* monoclinic HfO2, O_i-W_Hf pair: r2SCAN meta-GGA pair binding energy (W_Hf^•• + O_i^•• -> (W_Hf–O_i)^••••, positive means attraction) -0.85 eV
* rhombohedral LaAlO3 (R-3c), Mg on Al's site next to N on O's site: HSE06 hybrid DFT pair binding energy (Mg_Al^× + N_O^•••• -> (Mg_Al–N_O)^••••, positive means attraction) 1.21 eV, pair binding energy (Mg_Al′ + N_O^•••• -> (Mg_Al–N_O)^•••, positive means attraction) 1.36 eV, pair binding energy (Mg_Al′ + N_O^••• -> (Mg_Al–N_O)^••, positive means attraction) 0.61 eV, pair binding energy (Mg_Al′ + N_O^× -> (Mg_Al–N_O)′, positive means attraction) -0.19 eV, pair binding energy (Mg_Al′ + N_O′ -> (Mg_Al–N_O)′′, positive means attraction) -0.48 eV